{"compound": "C20H24CuN2O4", "space_group": "P-1", "method": "r²SCAN+rVV10", "distance to the convex hull [meV/atom]": 136, "E_coh [eV/atom]": 4.85, "theoretical density [g cm⁻³]": 1.63}
{"compound": "Sc2Te3", "space_group": "P-31c", "method": "r²SCAN+rVV10", "m* of holes parallel to the (001) plane [m_0]": 0.23, "m_h* along c [m_0]": 0.51}
{"compound": "LaK2Cl5", "space_group": "Pnma", "method": "r²SCAN+rVV10", "average QTAIM atomic volume of K [Å3]": 20.3, "average QTAIM atomic volume of La [Å3]": 20.2, "average QTAIM atomic volume of Cl [Å3]": 31.7}
{"compound": "Al2PtZr", "space_group": "Cmcm", "method": "r²SCAN", "calculated bandgap [eV]": 0.00}
{"compound": "Pt3NiTi", "space_group": "C2/m", "method": "r²SCAN", "modulus of the nickel nuclear quadrupole coupling e²Qq/h [MHz]": 13.0, "highest NQR transition frequency for Ni [MHz]": 6.87}
{"compound": "SnBi2AgSe4", "space_group": "P2/m", "method": "r²SCAN+rVV10", "centroid of the occupied Sn 5s PDOS (E_F = 0) [eV]": -6.74, "number of electrons in occupied 5p states per Sn atom": 1.9, "number of electrons in occupied 4p states per Se atom": 4.5, "centroid of the occupied Se 4p PDOS (E_F = 0) [eV]": -3.95}
{"compound": "In4CoSr", "space_group": "Pmma", "method": "r²SCAN", "average QTAIM atomic volume of Sr [Å3]": 20.3, "average QTAIM atomic volume of Co [Å3]": 16.9, "average QTAIM atomic volume of In [Å3]": 26.0}
{"compound": "C18H18N8Pd", "space_group": "P-1", "method": "r²SCAN+rVV10", "first-order pressure coefficient of the electronic gap [meV/GPa]": -59.9, "calculated dE_g/d ln V [eV]": 0.79, "calculated derivative of the smallest direct gap with respect to ln V [eV]": 0.79, "bulk modulus [GPa]": 13.1}
{"compound": "LiY3GeS7", "space_group": "P63", "method": "r²SCAN with spin–orbit coupling", "valence-band spin splitting [meV]": 58, "k-linear spin-splitting coefficient of the valence band [eV Å]": 0.39, "conduction-band spin splitting [meV]": 2}
{"compound": "SnIrRhMg", "space_group": "F-43m", "method": "r²SCAN", "real part ε_1 of the complex permittivity for 633 nm light": 0.95, "optical dielectric constant (imaginary part, 633 nm)": 16}
{"compound": "ThEuTe6", "space_group": "Amm2", "method": "r²SCAN+rVV10", "shortest Te–Te bond length [Å]": 3.12, "minimum Th–Te interatomic distance [Å]": 3.21, "minimum Eu–Te interatomic distance [Å]": 3.28}
{"compound": "AuRhCaSi2", "space_group": "I-4m2", "method": "r²SCAN", "spectral width of the hyperbolic regime [eV]": 0.00, "mean ε2 over 800–2500 nm (interband only, no Drude term)": 35}
{"compound": "Au2TlRbI4", "space_group": "I222", "method": "r²SCAN+rVV10 shifted to the HSE06 gap", "long-wavelength refractive index": 2.27, "ion-clamped dielectric constant": 5.13, "refractive index at 589 nm": 2.41, "static electronic birefringence": 0.228, "birefringence (λ = 589 nm)": 0.263, "reciprocal dispersive power": 11}
{"compound": "GaPd6V", "space_group": "P4/mmm", "method": "r²SCAN", "resistivity × MFP, worst axis [×10⁻¹⁶ Ω m²]": 30.7}
{"compound": "AgLa2SbS5", "space_group": "Cmc2_1", "method": "r²SCAN", "V_zz(Ag) [×10²¹ V/m²]": 6.51, "electric field gradient asymmetry η at the silver nucleus": 0.57, "V_zz(Sb) [×10²¹ V/m²]": -3.13, "electric field gradient asymmetry η at the antimony nucleus": 0.53, "modulus of the antimony nuclear quadrupole coupling e²Qq/h [MHz]": 41.1, "highest NQR transition frequency for Sb [MHz]": 11.7}
{"compound": "Mo2NaCs3S8", "space_group": "P-3m1", "method": "r²SCAN+rVV10", "volume per atom [A^3/atom]": 31.0}
{"compound": "Ni3SiB", "space_group": "C2/m", "method": "r²SCAN", "interband contribution to ε_2 at 3 eV": 12, "interband contribution to ε_2 at 5 eV": 9.6}
{"compound": "Cs4SnCl6", "space_group": "R-3c", "method": "r²SCAN+rVV10", "V_zz(Sn) [×10²¹ V/m²]": -0.44, "electric field gradient asymmetry η at the tin nucleus": 0.00, "V_zz(Cl) [×10²¹ V/m²]": 5.11, "electric field gradient asymmetry η at the chlorine nucleus": 0.19, "modulus of the chlorine nuclear quadrupole coupling e²Qq/h [MHz]": 10.1, "highest NQR transition frequency for Cl [MHz]": 5.08}
{"compound": "Cs2Sn2SeS2", "space_group": "C2/m", "method": "r²SCAN+rVV10", "V_zz(Se) [×10²¹ V/m²]": 37.6, "electric field gradient asymmetry η at the selenium nucleus": 0.24, "V_zz(S) [×10²¹ V/m²]": -7.37, "electric field gradient asymmetry η at the sulfur nucleus": 0.90, "modulus of the sulfur nuclear quadrupole coupling e²Qq/h [MHz]": 12.4, "highest NQR transition frequency for S [MHz]": 6.96}
{"compound": "AlCdCsSb2", "space_group": "Cmme", "method": "r²SCAN+rVV10", "number of electrons in occupied 5p states per Cs atom": 6.0, "centre of gravity of the occupied Cs 5p states with respect to the top of the valence band [eV]": -9.40, "number of electrons in occupied 4d states per Cd atom": 10, "centre of gravity of the occupied Cd 4d states with respect to the top of the valence band [eV]": -9.11, "number of electrons in occupied 3p states per Al atom": 2.0, "number of electrons in occupied 5s states per Sb atom": 1.7}
{"compound": "Mn2SrP2", "space_group": "I4/mmm", "method": "HSE06", "calculated bandgap [eV]": 1.08}
{"compound": "NiFeV4O12", "space_group": "C2", "method": "HSE06", "largest magnitude of the magnetisation integrated over one Fe-centred atomic sphere [μB]": 3.44, "largest magnitude of the magnetisation integrated over one Ni-centred atomic sphere [μB]": 1.72}
{"compound": "Ta2TiSr3O9", "space_group": "C2/m", "method": "r²SCAN+U", "enthalpy of formation [eV/atom]": -3.34}
{"compound": "PdNi2Fe3", "space_group": "Cmmm", "method": "r²SCAN with spin–orbit coupling", "spin magnetization [T]": 1.69}
{"compound": "NaSrI3", "space_group": "P-6", "method": "r²SCAN+rVV10", "minimum Na–I interatomic distance [Å]": 3.27, "minimum Sr–I interatomic distance [Å]": 3.29}
{"compound": "MnNbB3", "space_group": "Cmcm", "method": "r²SCAN", "mean Bader charge on niobium atoms [e]": 1.45, "mean Bader charge on manganese atoms [e]": 0.71, "mean Bader charge on boron atoms [e]": -0.72}
{"compound": "C16H12Cl2CuN2O6", "space_group": "P-1", "method": "r²SCAN+rVV10", "minimum C–Cl interatomic distance [Å]": 1.74, "minimum Cu–O interatomic distance [Å]": 1.91}
{"compound": "PtRhFeTa", "space_group": "Pmmm", "method": "r²SCAN", "N_5d(E_F) of Ta in states/(eV·Ta atom)": 0.30, "N_3d(E_F) of Fe in states/(eV·Fe atom)": 0.48, "N_4d(E_F) of Rh in states/(eV·Rh atom)": 0.17, "N_5d(E_F) of Pt in states/(eV·Pt atom)": 0.10}
{"compound": "PuSrK2O4", "space_group": "P2/m", "method": "r²SCAN", "minimum Pu–O interatomic distance [Å]": 2.17, "minimum Sr–O interatomic distance [Å]": 2.50, "minimum K–O interatomic distance [Å]": 2.73}
{"compound": "Ga8Ir3Tb3", "space_group": "Immm", "method": "r²SCAN", "real part ε_1 of the complex permittivity for 633 nm light": 6.6, "optical dielectric constant (imaginary part, 633 nm)": 20}
{"compound": "Sn2Al3RuSc3", "space_group": "P-62m", "system": "119Sn Mössbauer spectrum", "method": "r²SCAN", "isomer shift (IS) at the Sn site relative to CaSnO3 or SnO2 [mm/s]": 1.73, "ΔE_Q(Sn) [mm/s]": 0.66, "V_zz(Sn) [×10²¹ V/m²]": -7.98, "electric field gradient asymmetry η at the tin nucleus": 0.00}
{"compound": "TlHg2AlCl4", "space_group": "P1", "method": "r²SCAN+rVV10", "valence-band hole effective mass at an angle of 8° to a [m_0]": 0.25, "hole mass m_h at 18° off the b-axis [m_0]": 1.5, "hole effective mass at 15° from the c* axis [m_0]": 3.8}